Calculated properties

According to MACE-MPA-0 (machine-learned potential), Ga2AlN3 in No. 8 (Cm order with 50% unlike pairs) has an energy relative to the Cm order with 44% unlike pairs of -2.433 meV/atom.